Compound, Space group, System, Functional, Remark, Result
Zr9Cr4Fe, P63/mmc, -, r²SCAN, -, enthalpy of formation 0.06 eV/atom
AuBe5-type ZrCu5, -, -, "r²SCAN, for the best-conducting or the mean polarisation", above a zero of ε1 at 0.43 eV that is too damped to count, lowest plasmon energy (best-conducting or mean polarization) 9.99 eV
Ba2MnS3, Pnma, -, "r²SCAN with the gap of HSE06, with independent particles", -, k_film(248 nm) 0.87; refractive index n of the film at 248 nm 2.64
tetragonal TiMnGa2, P4/mmm, -, r²SCAN, -, G-modulus 63 GPa; Young modulus 158 GPa
paraguanajuatite (bismuth selenide), -, -, HSE06 with spin-orbit coupling, -, "E_inv (HSE06, negative for inverted bands) -0.11 eV; bandgap calculated using HSE06 with SOC 0.11 eV; topological gap (HSE06) 0.00 eV"
BaSi4O9, P321, -, "a photodiode's simulation (drift-diffusion, with HSE06's gap and AMSET on r²SCAN's bands)", "for evenly absorbed light, since the calculation absorbs none", bandwidth (BW) as a photodiode 0.27 GHz; photocurrent density at saturation 65.9 A/cm²
tetragonal Ag2MgGeS4, I-4, -, an optimally tuned hybrid (PBE-based), -, tuned short-range Fock exchange fraction α 29.4 %; ⟨r²⟩ − ⟨r⟩² of the Wannier function used for tuning 2.07 Å²
Ni3Sn, Pmmn, -, anisotropic Eliashberg theory in r²SCAN, -, superconducting transition temperature from anisotropic Eliashberg theory with the r2SCAN functional 0.0 K
K2HgSnTe4, I-42m, -, HSEsol, -, ε(0) 11.9
MnFe2Ge3, Cmmm, compare: mixture, DFT-LDA, -, LDA-calculated energy gap 0.00 eV
cubic Mg3CdO4, Pm-3m, -, r²SCAN, -, magnetic moment per atom 0.00 μ_B/atom
BaAgInSn2, I4mm, -, r²SCAN, -, mean atomic volume 28.7 A^3/atom
orthorhombic germanium dioxide (GeO2), Fdd2, "wavelength: 160, thickness: 2000, diameter: 50, bias: 3, gap: HSE06, bands: semilocal", "a photodiode's simulation (drift-diffusion, with HSE06's gap and AMSET on r²SCAN's bands)", -, bandwidth (BW) as a photodiode 4.28 GHz; quantum efficiency under 160 nm illumination 100 %; efficiency-bandwidth product 4.28 GHz; photocurrent density at saturation 160.1 A/cm²
cubic AlCr4S8, F-43m, -, r²SCAN, -, calculated VBM–CBM gap 0.00 eV
AgZn2InS4, I-42m, (101) surface, r²SCAN+rVV10, -, specific surface energy 0.66 J/m2
alpha-manganese molybdate, -, -, "r²SCAN+U, with HSE06's ε∞", -, frequency of the highest optical mode at the Γ point (LO–TO splitting included) 992 cm⁻¹; birefringence Δn at zero frequency 0.11